Formula & Symmetry & System & Functional & Remark & Result \\
\hline
m-WO$_{3}$(001)-supported W_5 cluster (bare support) & - & lowest form found, unreacted with the surface & r2SCAN+rVV10 & this method missed its lab check; may include a change of the surface itself; includes a change of depth between the clusters; rests on an intact structure that is metastable against reacting with the surface & energy cost of dividing into two surface-bound clusters with 3 and 2 atoms 0.80 eV \\
a-InGaZnO (In:Ga:Zn = 3:1:1) & - & O atom (bonded to 3 In and 1 Zn; 2.70 Å from the defect) at an O vacancy holding one H (charge +1; as H on metal; the missing O was bonded to 2 In, 1 Ga and 1 Zn; nearest metals Ga at 1.7 Å, In at 2.2 Å, In at 2.3 Å, Zn at 2.7 Å and Ga at 3.2 Å) & LAK on r2SCAN geometries & such values missed their lab check; a learned potential made the glass; includes a lasting rearrangement of the glass & nuclear quadrupole coupling constant C_Q of ¹⁷O 2.77 MHz \\
gaseous CCl2Br2 & - & name: dibromodichloromethane & G0W0@ωB97X-D3(BJ)//ωB97X-D3(BJ) & - & binding energy of the occupied level numbered 1 from the HOMO, degenerate sets counted once 10.7 eV; binding energy of the occupied level numbered 2 from the HOMO, degenerate sets counted once 11.0 eV; binding energy of the occupied level numbered 3 from the HOMO, degenerate sets counted once 11.7 eV; binding energy of the occupied level numbered 4 from the HOMO, degenerate sets counted once 11.9 eV; binding energy of the occupied level numbered 5 from the HOMO, degenerate sets counted once 12.2 eV; binding energy of the occupied level numbered 6 from the HOMO, degenerate sets counted once 13.0 eV \\
surface reaction Ti(CH$_{3}$)Cl$_{3}$* → Ti(CH$_{2}$)Cl$_{3}$* + H* on the silicon-terminated (111) face of C54-phase TiSi$_{2}$ at an initial N(CH$_{3}$)$_{2}$ coverage of 3.7 per nm² & - & 1.36 nm² cell & harmonic transition-state theory on r2SCAN+rVV10//rev-vdW-DF2 & the same calculation in rev-vdW-DF2 missed its lab check on clean surfaces' barriers; the barrier may be far too high, as the path may not begin at the reactant's lowest pose; may be too fast, as any rise to the separated fragments isn't counted & lg(k$_{fwd}$/s⁻¹) at 200 °C -1.6; lg(k$_{fwd}$/s⁻¹) at 300 °C 0.6; lg(k$_{fwd}$/s⁻¹) at 400 °C 2.1; log10 of the unblocked reaction probability per gas-surface encounter at 300 °C (no blocking by the layer) -10.6 \\
amorphous InGaO_x (In/Ga = 1/1) & - & O atom (neighbours Ga at 1.87 Å (which has 5 O), In at 2.09 Å (5 O), In at 2.12 Å (5 O); 2.28 Å from the defect) at an O vacancy (charge +2; the missing O was bonded to 2 In and 2 Ga; nearest metals Ga at 2.0 Å, Ga at 2.1 Å, In at 2.4 Å, In at 2.5 Å and Ga at 3.2 Å) & HSE06 ΔSCF on r2SCAN geometries & not checked against measurements; a learned potential made the glass; without the cell's charged background, about 0.2 eV higher per unit of positive charge & O 1s core-level shift (CLS) from the mean O binding energy in the pristine film -0.16 eV \\
reaction Mo(C6H6)2* → Mo(cyclo[CCHCHCHCHCH])(C6H6)* + H* on Si-terminated tetragonal MoSi2(112) precovered with 4.8 H per nm² & - & 1.65 nm² cell & optB88-vdW//rev-vdW-DF2 & the same calculation in rev-vdW-DF2 missed its lab check on clean surfaces' barriers; the surface itself rearranges & forward barrier E$_{a}$,fwd, referenced to the adsorbed reactant 1.30 eV \\
clean TiN(100) surface & - & C atom (bonded to 3 H and O; one of 3 alike) of intact adsorbed Si(nPr)(OMe)3, coverage 0.56 per nm² & PBEsol ΔSCF on r2SCAN+rVV10 geometries & its lab check passed, but had no case like this; the hole is probably overscreened in this small cell & C 1s BE (vs. E$_{F}$, one-point calibration to experiment) 287.34 eV \\
gaseous La(NH2)(NMe2)2 & - & name: amidobis(dimethylamido)lanthanum & G0W0@ωB97X-D3(BJ)//ωB97X-D3(BJ) & not checked against measurements & binding energy of the occupied level numbered 1 from the HOMO, degenerate sets counted once 7.4 eV; binding energy of the occupied level numbered 2 from the HOMO, degenerate sets counted once 7.8 eV; binding energy of the occupied level numbered 3 from the HOMO, degenerate sets counted once 8.5 eV; binding energy of the occupied level numbered 4 from the HOMO, degenerate sets counted once 9.8 eV; binding energy of the occupied level numbered 5 from the HOMO, degenerate sets counted once 11.0 eV; binding energy of the occupied level numbered 6 from the HOMO, degenerate sets counted once 12.6 eV \\
NiSi$_{2}$ & Fm$\bar{3}$m, No. 225 & Ti-on-Si substitution (Ti$_\text{Si}$) & PBEsol on r2SCAN geometries & not checked against measurements & defect formation energy of dissolved Ti, chemical potentials fixed by bulk Ti and bulk Si -0.40 eV \\
reaction Ir(cod)Cp(g) + 1/2 CH3OH(g) → Ir(s) + cod(g) + CpH(g) + 1/2 HCHO(g) & - & cod: 1,5-cyclooctadiene & ωB97M-V with measured sublimation enthalpies & this method missed its lab check & ΔH_298K for the reaction 0.63 eV \\
AlOs & Pm$\bar{3}$m, No. 221 & suspended (100)-oriented film, 1.05 nm in thickness,, 7 atomic layers, both faces Al-terminated, 300 K, current along [010] & PBEsol on rescaled r2SCAN geometries & not checked against measurements & G$_{ball}$/W 12.5 G₀/nm; ballistic Landauer conductance per cross-sectional area G/A 0.920 ×10¹⁵ S/m²; Sharvin conductance per unit area relative to the bulk value 0.727; conductivity ratio σ/σ$_{bulk}$ assuming equal, constant relaxation times 0.540 \\
(0001)-oriented wurtzite Al$_{0.67}$Sc$_{0.33}$N between shorted (110)-oriented molybdenum electrodes & - & 8 cation planes thick, ordered alloy with zigzag chains of the rarer cation, bcc Mo strained to fit the film, abrupt single-domain model, with 1/3 N added for each outermost cation at its top interface, polarized away from the top interface, planes counted from the interface that the polarization points away from & r2SCAN+rVV10 & not checked against measurements; an electrode reconstructed & out-of-plane polar offset Δz(cation–anion) at cation plane 7 0.51 Å; out-of-plane polar offset Δz(cation–anion) at cation plane 8 0.54 Å \\
S migration at Pd(111) (toward the bulk) & - & 1.7 S atoms/nm², from its most stable site on the surface to that up to 2.15 Å deep & BEEF-vdW + harmonic transition-state theory on rescaled rev-vdW-DF2 geometries and vibrations & not checked against measurements & log10 k (k in s⁻¹) at 200 °C -2.4; log10 k (k in s⁻¹) at 300 °C 0.2; log10 k (k in s⁻¹) at 400 °C 2.1 \\
zinc-blende AsGa & F$\bar{4}$3m, No. 216 & defect pair of an interstitial Li atom and a C-on-As substitution (Li$_\text{i}$–C$_\text{As}$), charge 0, C3v symmetry, local vibrational mode: the 3rd highest of 4, 2-fold degenerate & r2SCAN & - & harmonic frequency ω 401 1/cm; harmonic mode frequency ω (64-site supercell, Brillouin zone sampled at one point) 419 1/cm; harmonic mode frequency ω (defect Li as ⁶Li instead of ⁷Li) 430 1/cm \\
CH$_{3}$C(CH$_{3}$)NCCH$_{3}$* → CH$_{3}$C(CH$_{2}$)NCCH$_{3}$* + H* step on the (101) face of Al/Cu-terminated θ-CuAl$_{2}$ & - & - & harmonic transition-state theory on optB88-vdW//rev-vdW-DF2 & the same calculation in rev-vdW-DF2 missed its lab check on barriers & lg(k$_{fwd}$/s⁻¹) at 200 °C 4.5; lg(k$_{fwd}$/s⁻¹) at 300 °C 6.0; lg(k$_{fwd}$/s⁻¹) at 400 °C 7.0; lg(k$_{rev}$/s⁻¹) at 300 °C, site-normalised, unit coverages 6.7 \\
pristine surface of amorphous HfO$_{2}$ & - & surface Hf atom (bonded to 5 O, and to S of the adsorbate; 1.7 Å below the adsorbate-free surface's top heavy atom) beside reacted EtSH (split into C2H5S (on Hf) and H (on O)), coverage 0.84 per nm² & PBEsol ΔSCF on r2SCAN+rVV10 geometries & its lab check passed, but had no case like this; one small patch, and a learned potential made the glass; other products may be lower; less sure for a transition metal in a compound & E$_{B}$(Hf 4f7/2) − E$_{B}$(substrate Hf 4f7/2) -0.19 eV \\
amorphous GaZnO_x (Ga/Zn = 2/1) & - & O atom (bonded to 2 Ga and 2 Zn; 2.73 Å from the defect) at an O vacancy (charge +2; the missing O was bonded to 3 Ga; nearest metals Ga at 2.7 Å, Ga at 2.7 Å, Ga at 3.3 Å, Zn at 3.3 Å and Ga at 3.3 Å) & r2SCAN & not checked against measurements; a learned potential made the glass; without the cell's charged background, about 0.2 eV higher per unit of positive charge; with the core hole its sign may differ & initial-state ΔBE(O 1s) vs. the O mean in the defect-free film 0.27 eV; O 1s binding energy shift in the initial-state approximation, relative to the same atom without the defect 0.41 eV \\
the reaction HCOOH* + Cl* → HCOO* + HCl* on Mo(321) precovered with 7.2 Cl per nm² & - & 1.11 nm² cell & rev-vdW-DF2 & the barrier may be too high, as the path starts above the reactants' lowest state; the layer rearranges into a higher form than its reference, and a lower one may exist & length of the breaking O-H bond in the transition state 1.30 Å; d(H–Cl) at the transition state for the incipient bond 1.48 Å; absolute value of the transition-state imaginary frequency, frozen slab 218 1/cm; net atomic Bader charges summed over the adsorbate in the transition state -0.67 e; ZPVE correction to the forward barrier height -0.11 eV \\
gas-phase dissociative electron attachment e⁻ + NbPhF4 → NbF4⁻ + Ph & - & - & ωB97M-V//ωB97X-D3(BJ) & not checked against measurements & 0 K thermochemical threshold energy 1.11 eV \\
polar Pca2₁ phase of HfO$_{2}$ with 6.25 cat.% Sc and compensating vacancies on 1.56% of O sites & - & (111) film at +2% biaxial strain, one quasi-random Hf30Sc2O63 cell, lowest unconstrained path found for polarization reversal in 32 formula units & r2SCAN+rVV10 & - & V‡ per cation site 33.75 Å3; computed bandgap energy (at the transition state) 4.2 eV \\
w-AlN & - & defect pair of a Si-on-Al substitution and a S-on-N substitution (Si$_\text{Al}$–S$_\text{N}$), charge 0, C1 but nearly Cs symmetry & HSE06 at r2SCAN's lattice & - & average distance between the defect Si atom and 3 neighboring N atoms 1.812 Å \\
amorphous InZnO_x (In/Zn = 5/1) & - & Zn atom (bonded to 4 O; to 5 O without the defect; 3.13 Å from the defect) at an O vacancy holding one H (charge +1; as H on metal; the missing O was bonded to 4 In; nearest metals In at 2.0 Å, In at 2.4 Å, In at 2.5 Å, In at 2.7 Å and Zn at 3.1 Å) & r2SCAN & such values missed their lab check; a learned potential made the glass & ⁶⁷Zn quadrupole coupling C_Q (eQV_zz/h) 44.8 MHz; asymmetry parameter of the nuclear quadrupole interaction 0.42 \\
gas-phase reaction HfI$_{4}$ + HBr → HfBrI$_{3}$ + HI & - & - & PBE0-D3(BJ)//ωB97X-D3(BJ) & the same calculation in ωB97M-V missed its lab check on activation energies & ΔH‡(298 K) relative to separated reactants on the singlet surface 9.8 kJ/mol \\
AlRh & Pm$\bar{3}$m, No. 221 & vanadium-on-Rh substitution & PBEsol on r2SCAN geometries & not checked against measurements & defect formation energy of dissolved V, chemical potentials fixed by bulk V and bulk Rh 2.23 eV \\
amorphous In-Ga-Zn oxide (In:Ga:Zn = 1:3:6) & - & O atom (bonded to 2 In and 1 Zn at 1.95 to 2.13 Å), defect-free, quenched sample 7 & LAK on r2SCAN geometries & such values missed their lab check; a learned potential made the glass & nuclear quadrupole coupling constant C_Q of ¹⁷O 2.22 MHz \\
the reaction SiH2I2* → SiH2I* + I* on Ni/Si-terminated NiSi(111) precovered with 5.2 I per nm² & - & 1.16 nm² cell & harmonic transition-state theory on r2SCAN+rVV10//rev-vdW-DF2 & the same calculation in rev-vdW-DF2 missed its lab check on clean surfaces' barriers; the surface itself rearranges & log10 of the unblocked reaction probability per gas-surface encounter at 300 °C (no blocking by the layer) -16.1 \\
gaseous GaMe(NMe2)2 & - & name: bis(dimethylamido)(methyl)gallium & binary-encounter-Bethe (BEB) theory on G0W0 levels//ωB97X-D3(BJ) & not checked against measurements & electron energy E$_{max}$ at peak ionization cross section 74 eV \\
gas-phase dissociative electron attachment e⁻ + PtCl2(PMe3) → PtCl(PMe3)⁻ + Cl & - & - & r2SCAN-D4//ωB97X-D3(BJ) & not checked against measurements & 0 K thermochemical threshold energy 1.24 eV \\
amorphous In-Ga-Zn oxide (In:Ga:Zn = 2:3:1) & - & In atom (neighbours O at 2.06, 2.13, 2.14, 2.19, 2.26 and 2.53 Å; nearest metal Ga at 3.07 Å; 4.97 Å from the defect) at an O vacancy with one H 4.0 Å away (charge 0; as H on metal; the missing O was bonded to 2 In and 2 Ga; the metals nearest to the vacant site are In at 1.7 Å, Zn at 1.8 Å, Ga at 2.2 Å, Ga at 3.2 Å and Ga at 3.6 Å) & LAK on r2SCAN geometries & not checked against measurements; a learned potential made the glass; it may ionize in a larger cell; the isotropic part lacks core polarization; this form is never the stable one in HSE06 & ¹¹⁵In isotropic hyperfine coupling constant 84.0 MHz; weakest principal hyperfine coupling to the indium-115 nucleus 82.0 MHz; ¹¹⁵In A-tensor principal value (middle by absolute value) 83.0 MHz; A$_{max}$(¹¹⁵In) (hyperfine principal value of largest magnitude) 87.0 MHz \\
gaseous SbOCl2 & - & name: dichlorooxoantimony & G0W0@ωB97X-D3(BJ)//ωB97X-D3(BJ) & not checked against measurements & binding energy of the occupied level numbered 13 from the HOMO, degenerate sets counted once 14.4 eV; binding energy of the occupied level numbered 14 from the HOMO, degenerate sets counted once 15.1 eV; binding energy of the occupied level numbered 15 from the HOMO, degenerate sets counted once 18.4 eV; binding energy of the occupied level numbered 16 from the HOMO, degenerate sets counted once 25.1 eV; binding energy of the occupied level numbered 17 from the HOMO, degenerate sets counted once 25.7 eV; binding energy of the occupied level numbered 18 from the HOMO, degenerate sets counted once 25.8 eV \\
2H-MoS2 & P63/mmc & C on S's site, net spin 0 μB at charge 0 and 1 μB at charge -1 & HSE06 & such values missed their lab check & PL band width W(0 K) for electron capture by the 0 state 0.24 eV; full width at half maximum of the emission band at 0 K for hole capture at charge -1 0.13 eV \\
C-substituted m-phase HfO$_{2}$ (P21/c) with an anion-site C fraction of 1.56% and a compensating O-vacancy fraction of 1.56% & - & stress-free, Hf32CO62 cell & r2SCAN+rVV10 & - & average Bader charge per Hf atom 2.70 e; average Bader charge per O atom -1.36 e; average Bader charge per C atom -2.00 e \\